{"compound": "Y₆NiIn₂ intermetallic", "space_group": "P6̄2m", "system": "(112̄0)-oriented surface, Y-terminated, with 2 Y beneath", "method": "r²SCAN", "WF [eV]": 3.15}
{"compound": "(101̄1) delafossite PdCrO₂ surface", "system": "terminated by a half-occupied layer of Pd, with a half-occupied layer of O, a half-occupied layer of Cr, a half-occupied layer of O and Pd beneath", "method": "r²SCAN", "WF [eV]": 4.85}
{"compound": "(101̄1) Ho₅Ge₃C surface", "space_group": "P6₃/mcm", "system": "Ho-terminated, with HoGe beneath", "method": "r²SCAN", "WF [eV]": 2.99}
{"compound": "TlFe₂S₂ (thallium iron sulfide)", "space_group": "Cmcm", "system": "(011)-oriented surface, S-terminated, with S and Tl₂Fe₄ beneath", "method": "r²SCAN", "WF [eV]": 4.12}
{"compound": "Zr₅FeSb₃ (zirconium iron antimonide)", "space_group": "P6₃/mcm", "system": "(101̄1)-oriented surface, Zr-terminated, with Fe (out of ZrFe) and Sb beneath", "method": "r²SCAN", "WF [eV]": 3.65}
{"compound": "(011̄2) shandite-type Co₃In₂S₂ surface", "system": "CoIn₂-terminated, with S beneath", "method": "r²SCAN", "WF [eV]": 4.34}
{"compound": "Sc5Al", "space_group": "Cmmm", "system": "(001) surface, ending in Sc2Al over 3 Sc", "method": "r²SCAN", "WF [eV]": 3.12}
{"compound": "La₇Pt₃ intermetallic", "space_group": "P6₃mc", "system": "(0001)-oriented surface, terminated by 3 Pt, with 3 La beneath", "method": "r²SCAN", "WF [eV]": 3.23}
{"compound": "LaIrIn₄ intermetallic", "space_group": "Cmcm", "system": "(010)-oriented surface, terminated by a half-occupied layer of In, with In beneath", "method": "r²SCAN", "WF [eV]": 4.14}
{"compound": "MoBe₁₂ intermetallic", "space_group": "I4/mmm", "system": "(101)-oriented surface, Be-terminated, with MoBe₄ beneath", "method": "r²SCAN", "WF [eV]": 4.62}
{"compound": "(001) Ba₂SbTeSe₅ surface", "space_group": "Cmc2₁", "system": "terminated by a half-occupied layer of Se, with Se and Sb beneath", "method": "r²SCAN+rVV10", "WF [eV]": 5.50}
{"compound": "Nb₅Mn₃ intermetallic", "space_group": "P4/mmm", "system": "(110)-oriented surface, Nb₅Mn₃-terminated, with Nb₅Mn₃ beneath", "method": "r²SCAN", "WF [eV]": 4.32}